{"compound": "GaN", "system": "Mn–vacancy defect pair (Mn_Ga–V_Ga), charge -2, spin 3/2, about Cs symmetry, nucleus: Mn with 4 N at 1.72 to 1.99 Å, part of the defect and with the most spin", "method": "HSE06", "remark": "transition-metal guests' couplings missed their lab check; may be spin-contaminated; the orbital term is left out, and may be large", "manganese-55 hyperfine tensor eigenvalue closest to zero [MHz]": -24.5, "⁵⁵Mn principal HFCC Aii (intermediate in magnitude) [MHz]": -72.8, "A(⁵⁵Mn) principal value of largest magnitude [MHz]": -208, "contact hyperfine coupling of manganese-55 arising from core spin polarization [MHz]": -263}